formula  case  functional  remark  binding energy of the Ni 2p3/2 photoemission line (zero at the Fermi level, calibrated using one measured line) [eV]
bare Pnma-NiSi(010) (shortest cell edge along b)  surface Ni atom (bonded to 4 Si, and to C of the adsorbate; 0.2 Å above the adsorbate-free surface's top heavy atom) beside intact adsorbed Cr(CO)6, surface concentration Γ = 0.89 nm⁻²  r2SCAN ΔSCF on r2SCAN+rVV10 geometries  its lab check passed, but had no case like this; the thin slab distorts; the surface is metastable, as it has a lower form; its calibration, in a metal, may not carry over; at best metastable, as a reacted form is lower  852.99
bare Ni(111) slab  surface Ni atom (bonded to 9 Ni, and to O and C of the adsorbate; 0.1 Å above the adsorbate-free surface's top heavy atom; one of 2 alike) beside reacted Mo(CO)6 (split into C5MoO5 (on Ni) and CO (on Ni)), surface concentration Γ = 1.20 nm⁻²  r2SCAN ΔSCF on r2SCAN+rVV10 geometries  its lab check passed, but had no case like this; its calibration, in a metal, may not carry over; other products may be lower; about the mean of a spin-split line  851.93